Calculated properties

When Rb2PdC2 [P-3m1] is calculated with r²SCAN, the hole mass parallel to the c-axis is 0.26 m₀.
When Ag2In2TeSe3 [C2] is calculated with r²SCAN+rVV10, the K/G is 4.02, the compressional wave velocity is 3.41 km s⁻¹, the transverse sound velocity is 1.48 km s⁻¹, the average elastic wave velocity v_m is 1.67 km s⁻¹, the θ_D is 162 K and the minimum lattice thermal conductivity is 0.38 W/(m K).
We ran r²SCAN on Sr2RhCu [Amm2] and found that its small-sphere absorption in water over the 400–700 nm range is 21 μm²/μm³ and its small-sphere absorption in water over the 700–1350 nm range is 7.6 μm²/μm³.
We ran HSE06 on Li2CoSnO4 [C2] and found that its largest sphere-integrated Co moment magnitude is 2.60 Bohr magnetons.